tetragonal Ni₈W (I4/mmm) | DFT-r2SCAN | electronic density of states near the Fermi level (within about 0.2 eV) 1.180 states/eV per atom
tetragonal Sn₂TiMnY (I4̄m2) | AM05 (remark: doubtful) | electronic density of states near the Fermi level (within about 0.2 eV) 0.670 states/eV per atom | spin polarization near the Fermi level -10.05 % | maximum site-projected spin moment 2.663 μB
hexagonal CuV₆TeSe (P6̄) | DFT-HSE06 | electronic density of states near the Fermi level (within about 0.2 eV) 0.598 states/eV per atom
rhombohedral AsGaSe₂Te (R3m), at a pressure of 8 GPa | DFT (LDA) | electronic density of states near the Fermi level (within about 0.2 eV) 0.246 states/eV per atom
tetragonal Tl₂Ni₂PtIrTi₂ (P4̄m2) | DFT-HSE06 | electronic density of states near the Fermi level (within about 0.2 eV) 0.576 states/eV per atom
trigonal Sn₃S₄Te₂ (P3m1), (0001) plane strained biaxially by +2% | rSCAN | electronic density of states near the Fermi level (within about 0.2 eV) 0.180 states/eV per atom
CdCeCu2 (P63/mmc) | DFT-PBEsol (remark: doubtful: the average over energy may be far from the value at the Fermi level itself, and can even change the other way) | electronic density of states near the Fermi level (within about 0.2 eV) 1.872 states/eV per atom
tetragonal ZnZr₄Hf (P4/mmm) | rMS-RPBEl | electronic density of states near the Fermi level (within about 0.2 eV) 1.286 states/eV per atom
hexagonal SnTa₄C₂As (P6̄m2), biaxially strained by +2.4% in the (0001) plane, cell otherwise fixed | HSE12s | electronic density of states near the Fermi level (within about 0.2 eV) 0.293 states/eV per atom | strain energy 23.70 meV per atom | average in-plane stress (tensile positive) 10.31 GPa
Mg3Pt2Cd2 (R-3m), on the lattice of Mg3Pt2In2 | optB88-vdW | electronic density of states near the Fermi level (within about 0.2 eV) 0.362 states/eV per atom
A15 CoV₃ | optB88-vdW | electronic density of states near the Fermi level (within about 0.2 eV) 0.826 states/eV per atom
cubic Co₂TaMg (Fm3̄m) | WC | electronic density of states near the Fermi level (within about 0.2 eV) 0.605 states/eV per atom | mean carrier speed at the Fermi energy 3.152 10⁵ m/s | spin polarization near the Fermi level 43.55 % | maximum site-projected spin moment 0.506 μB
tetragonal Zn₂MnMgN (P4/mmm), lattice fixed to that of MgMnNi₂N | OFR2 | electronic density of states near the Fermi level (within about 0.2 eV) 0.371 states/eV per atom | spin polarization near the Fermi level -12.25 % | maximum site-projected spin moment 2.346 μB
orthorhombic PbMoV₂ (Ama2) | DFT-PBEsol | electronic density of states near the Fermi level (within about 0.2 eV) 0.562 states/eV per atom
orthorhombic In₂AuNi₂Cu (Cmmm) | DFT (LDA) | electronic density of states near the Fermi level (within about 0.2 eV) 0.596 states/eV per atom
AlB2-type ZrB₂ | HSEsol | electronic density of states near the Fermi level (within about 0.2 eV) 0.080 states/eV per atom
SrMoO3 (Imma) | DFT-r2SCAN (remark: doubtful) | electronic density of states near the Fermi level (within about 0.2 eV) 0.402 states/eV per atom
tetragonal AgPt₅ (P4/mmm), (100) plane strained biaxially by -0.8% | DFT (LDA) | electronic density of states near the Fermi level (within about 0.2 eV) 1.370 states/eV per atom | strain energy 2.043 meV per atom | average in-plane stress (tensile positive) -2.843 GPa
CaTl2As2 (P63/mmc) | DFT (LDA) | electronic density of states near the Fermi level (within about 0.2 eV) 0.075 states/eV per atom
monoclinic RhBa₄P (C2/m), (001) plane strained biaxially by +1.6% | DFT-HSE06 | electronic density of states near the Fermi level (within about 0.2 eV) 0.518 states/eV per atom
rhombohedral BiSnCu (R3̄m), at a pressure of 1.5 GPa | DFT-PBEsol (remark: doubtful) | electronic density of states near the Fermi level (within about 0.2 eV) 0.371 states/eV per atom
tetragonal CoMnGe (I4mm) | DFT-r2SCAN (remark: doubtful: it relaxed to a cell whose proportions differ from the given one's by over 8%) | electronic density of states near the Fermi level (within about 0.2 eV) 0.694 states/eV per atom | mean carrier speed at the Fermi energy 3.251 10⁵ m/s | spin polarization near the Fermi level -60.14 % | arithmetic mean of the Voigt and Reuss shear moduli 40.62 GPa | Hill-averaged Young's modulus 108.5 GPa | elastic stiffness constant C11 130.8 GPa
monoclinic Re₃S₃Se₂Te (Cm) | rev-vdW-DF2 | electronic density of states near the Fermi level (within about 0.2 eV) 0.382 states/eV per atom
orthorhombic GeSi₆C (Amm2), uniaxially strained by +1.5% along [001], zero transverse strain | optB86b-vdW | electronic density of states near the Fermi level (within about 0.2 eV) 0.084 states/eV per atom
cubic CdAuY₂ (Fm3̄m) | rev-vdW-DF2 | electronic density of states near the Fermi level (within about 0.2 eV) 0.812 states/eV per atom | mean carrier speed at the Fermi energy 3.884 10⁵ m/s
orthorhombic Co₂WNb₃Ge₃ (Amm2) | DFT-PBEsol | electronic density of states near the Fermi level (within about 0.2 eV) 0.759 states/eV per atom | spin polarization near the Fermi level 4.51 % | maximum site-projected spin moment 0.140 μB
cubic Ru₃Ge (Fm3̄m) | HSE03 | electronic density of states near the Fermi level (within about 0.2 eV) 0.472 states/eV per atom | spin polarization near the Fermi level 68.90 % | maximum site-projected spin moment 2.164 μB
GaTi₂C MAX phase (P6₃/mmc), uniaxial [0001] strain of +1.2% | DFT (LDA) | electronic density of states near the Fermi level (within about 0.2 eV) 0.352 states/eV per atom
tetragonal CoIrTi₄ (P4/mmm) | MGGAC | electronic density of states near the Fermi level (within about 0.2 eV) 0.525 states/eV per atom | spin polarization near the Fermi level 5.35 %
tetragonal WZr₈ (I4/mmm) | DFT-HSE06 | electronic density of states near the Fermi level (within about 0.2 eV) 1.263 states/eV per atom
cubic InPt₄Ce (F4̄3m), (001) plane strained biaxially by -2% | DFT-HSE06 (remark: doubtful: the average over energy may be far from the value at the Fermi level itself, and can even change the other way) | electronic density of states near the Fermi level (within about 0.2 eV) 0.539 states/eV per atom
VMo5Si2 (P-4m2) | r2SCAN+rVV10 | electronic density of states near the Fermi level (within about 0.2 eV) 0.471 states/eV per atom